Crystal	Space group	System	Theory	Remark	Result
substitutional Mn on Sc sites at the Σ5 (210)[001] STGB in L1₂ Al3Sc	-	2.68 solute atoms per nm²	DFT-r2SCAN	-	shortest Mn-Al distance 2.67 Å; expansion normal to the boundary, relative to the clean one -0.03 Å; magnetic moment of the Mn solute 3.41 μB
single Zn atom on freestanding 1H-MoS2 monolayer with two adjacent S vacancies in the top S layer	-	-	RPBE on r²SCAN+rVV10 geometries	the same calculation in r2SCAN+rVV10 missed its lab check	binding energy (at its deepest site, against the free atom, positive if bound) 0.00 eV; energy relative to the free atom (at the transition state for passing through) 3.60 eV; energy relative to an adatom on the pristine sheet (at its deepest site) -0.16 eV; energy relative to an adatom on the pristine sheet (at the transition state for passing through) 3.45 eV
tetragonal (P42/nmc) ZrO2 with Sr on 6.25% of the cation sites and compensating vacancies on 3.12% of the O sites	-	clamped to the polar phase's (001) plane at 0% biaxial strain, in its own lowest orientation, one quasi-random Zr30Sr2O62 cell	DFT (LDA)	not checked against measurements	shortest edge of the pseudocubic cell 5.022 Å; middle edge of the pseudocubic cell 5.057 Å; longest edge of the pseudocubic cell 5.233 Å
cubic diamond (C)	-	Cu(C) defect, charge -1, 2 unpaired electrons, no free-carrier scattering, 1e20 defects/cm³	r²SCAN + T-matrix and Boltzmann transport	this method missed its lab check on dopants that give free carriers; leaves out scattering by the defect's spin or reorientation; rough, as its spin state depends on the k-points	lattice thermal conductivity at 300 K (with only the defect's mass change) 637 W/(m K); lattice thermal conductivity at 300 K (with only the defect's force-constant change) 503 W/(m K)
wurtzite AlN	P63mc	Cd on Al's site, net spin 1 μB at charge 0 and 0 μB at charge -1	DFT-HSE06	from an extrapolated curve; such barriers missed their lab check, and real ones can be far lower	classical capture barrier from the configuration-coordinate curves (hole capture at charge -1) 0.12 eV
Cl on O's site in amorphous In-Ga-Zn oxide (In:Ga:Zn = 3:1:1)	-	at an O site originally bonded to Zn at 2.00 Å, Zn at 2.06 Å, In at 2.12 Å, In at 2.21 Å	DD-PBE0	a learned potential made the glass; not checked against measurements; one site in one model	reaction energy of filling the O vacancy (negative if favourable) (from ½Cl2, charge 0 when empty and +1 when filled, Fermi level at the conduction band minimum) -2.03 eV; reaction energy of filling the O vacancy (negative if favourable) (from ½Cl2, charge +2 when empty and +1 when filled, Fermi level at the conduction band minimum) -2.28 eV
O⁺ elimination from CO(OH)2⁺ in vacuum to yield C(OH)2	-	parent molecule: carbonic acid	ωB97M-V//ωB97X-D3(BJ)	not checked against measurements	dissociation energy at 0 K 9.39 eV
SiCl3CH3 adsorbed on Ru/Si-terminated CsCl-type RuSi(110)	-	-	rev-vdW-DF2	-	zero-point energy change on adsorption 0.01 eV; net Bader charge on the adsorbate 0.00 e; work function change on adsorption (one adsorbate per 0.97 nm²) -0.80 eV; highest harmonic wavenumber of the adsorbate 3034 cm-1